Compound & Symmetry & Case & Method & Remark & Result \\
\hline
tetragonal CuInSiTe4 & I-4 & cobalt-on-copper substitution (CoCu), site fraction 1/5 & HSE & - & cell spin magnetic moment 4 μ_B; largest atomic spin magnetic moment 2.472 μ_B \\
trigonal Al4N2PAs & P3m1 & carbon-on-arsenic substitution (CAs), site fraction 1/4 & HSE & doubtful: it includes the strain energy of another functional's geometry & substitution energy -0.22 eV \\
ZnCdAs8 & P-1 & - & LDA & - & density of states within about 0.4 eV of the Fermi energy 0.124 states/eV per atom \\
tetragonal MoNi9Al2 & P4/mmm & - & r²SCAN & - & density of states within about 0.4 eV of the Fermi energy 0.630 states/eV per atom \\
delafossite AgInO2 & - & antimony-on-silver substitution (SbAg), site fraction 1/7 & PBEsol+D3(BJ)+SOC & doubtful: the moment doesn't fit the electron count, so bands are partly filled on this k-mesh & cell spin magnetic moment 1.459 μ_B; largest atomic spin magnetic moment 0.318 μ_B; largest orbital moment magnitude on any atom 0.030 μ_B \\
CdSiP2 & I-42d & Ti substituting for Cd, 1 in 10 & GGA-PBEsol & - & cell spin magnetic moment 2 μ_B; largest atomic spin magnetic moment 1.133 μ_B \\
tetragonal KIn2ClBr2 & I4/mmm & - & r²SCAN & - & optical reflectance for 589 nm light 21.78 %; n at 589 nm 2.732; extinction coefficient κ (λ = 589 nm) 0.208; n at 193 nm 1.528; extinction coefficient κ (λ = 193 nm) 1.043 \\
rhombohedral BaCaCuAl & R3m & neutral copper vacancy (VCu), relative to the pure elements, supercell of 28 atoms & TM & doubtful: it includes the strain energy of another functional's geometry & formation energy E_f 0.85 eV \\